Computed values

- Sc6TeS4 (No. 12): DFT-r2SCAN near-Fermi-level density of states (DOS, window half-width ≈ 0.4 eV) 0.572 states/eV per atom
- Ge5Si10C (No. 156): DFT-r2SCAN near-Fermi-level density of states (DOS, window half-width ≈ 0.4 eV) 0.055 states/eV per atom
- IrFe2Mn3Si6 (No. 12): AM05 near-Fermi-level density of states (DOS, window half-width ≈ 0.4 eV) 0.615 states/eV per atom
- In3NiAg12 (No. 123), -1.2% uniaxial strain along [001]: DFT-PBEsol near-Fermi-level density of states (DOS, window half-width ≈ 0.4 eV) 0.359 states/eV per atom, total energy per atom referenced to zero strain 0.277 meV/atom, σ_uniaxial (tensile > 0) -0.456 GPa
- Rh4Ni3PtGe4 (P-43m): DFT-PBEsol near-Fermi-level density of states (DOS, window half-width ≈ 0.4 eV) 0.461 states/eV per atom
- Zr2Ti5C3N4 (R3m): AM05 near-Fermi-level density of states (DOS, window half-width ≈ 0.4 eV) 0.318 states/eV per atom
- ordered Ni3Si0.5Ge0.5 (No. 139): DFT-r2SCAN near-Fermi-level density of states (DOS, window half-width ≈ 0.4 eV) 0.624 states/eV per atom
- Au6Si2O7 (No. 12), on the lattice of Ag6Si2O7: DFT-PBEsol near-Fermi-level density of states (DOS, window half-width ≈ 0.4 eV) 0.174 states/eV per atom
- Sn2TiWSe8 (No. 12), +1% biaxial strain in the (001) plane: vdW-DF-C09 (remark: doubtful: the average over energy may be far from the value at the Fermi level itself, and can even change the other way) near-Fermi-level density of states (DOS, window half-width ≈ 0.4 eV) 0.510 states/eV per atom
- SnCd6SSe6 (No. 160): DFT (LDA) near-Fermi-level density of states (DOS, window half-width ≈ 0.4 eV) 0.142 states/eV per atom
- Cu3Co4Ni5 (Pmm2), at 15 GPa: DFT-PBEsol near-Fermi-level density of states (DOS, window half-width ≈ 0.4 eV) 1.260 states/eV per atom, spin polarization near the Fermi level -59.70 %, maximum local spin moment 1.623 μ_B
- RuNi6Cu5 (Immm): DFT-PBEsol near-Fermi-level density of states (DOS, window half-width ≈ 0.4 eV) 1.155 states/eV per atom, spin polarization near the Fermi level -15.84 %, maximum local spin moment 0.765 μ_B
- GaCoRbF6 (No. 162): MGGAC near-Fermi-level density of states (DOS, window half-width ≈ 0.4 eV) 0.323 states/eV per atom, spin polarization near the Fermi level -85.55 %, maximum local spin moment 2.920 μ_B
- MnHg3Se4 (P-43m), spins ferromagnetic: MS-PBEl near-Fermi-level density of states (DOS, window half-width ≈ 0.4 eV) 0.062 states/eV per atom, spin polarization near the Fermi level 84.82 %, maximum local spin moment 4.385 μ_B
- In3Ni8Ag (No. 160): DFT-r2SCAN near-Fermi-level density of states (DOS, window half-width ≈ 0.4 eV) 1.039 states/eV per atom
- Ti3Zr2Ge4 (No. 14), at 8 GPa: DFT-r2SCAN near-Fermi-level density of states (DOS, window half-width ≈ 0.4 eV) 0.553 states/eV per atom
- ordered Ir2Si0.5Ge0.5 (No. 31): HISS near-Fermi-level density of states (DOS, window half-width ≈ 0.4 eV) 0.297 states/eV per atom
- AlNi3U2 (No. 194), +2.4% uniaxial strain along [11-20]: DFT (LDA) near-Fermi-level density of states (DOS, window half-width ≈ 0.4 eV) 1.922 states/eV per atom, spin polarization near the Fermi level 12.39 %, maximum local spin moment 0.609 μ_B
- Al3Ni2Pt (No. 123): DFT-r2SCAN near-Fermi-level density of states (DOS, window half-width ≈ 0.4 eV) 0.387 states/eV per atom
- Zn6Rh3Ta2Hf (No. 35): DFT-r2SCAN near-Fermi-level density of states (DOS, window half-width ≈ 0.4 eV) 0.450 states/eV per atom
- ordered Ta1.5Nb0.5Ru (No. 1): r2SCAN+SOC (remark: doubtful: the cells may differ in a second way, such as a distortion that only some of them made, so their differences needn't come from the stated change) near-Fermi-level density of states (DOS, window half-width ≈ 0.4 eV) 0.699 states/eV per atom
- Mg2Cu3Si-type Co3Mn2Ge, -0.5% biaxial strain in the (11-20) plane: DFT-PBEsol near-Fermi-level density of states (DOS, window half-width ≈ 0.4 eV) 1.173 states/eV per atom, spin polarization near the Fermi level -33.37 %, maximum local spin moment 3.308 μ_B, total energy per atom referenced to zero strain 0.272 meV/atom, average in-plane stress (σ_xx + σ_yy)/2 (tensile > 0) -1.238 GPa
- V6Fe7 (No. 166): DFT-PBEsol (remark: doubtful) near-Fermi-level density of states (DOS, window half-width ≈ 0.4 eV) 1.348 states/eV per atom, spin polarization near the Fermi level -3.23 %, maximum local spin moment 0.882 μ_B
- SnFeMn (No. 62), -3.6% biaxial strain in the (001) plane: optPBE-vdW near-Fermi-level density of states (DOS, window half-width ≈ 0.4 eV) 0.837 states/eV per atom, spin polarization near the Fermi level -32.36 %, maximum local spin moment 2.561 μ_B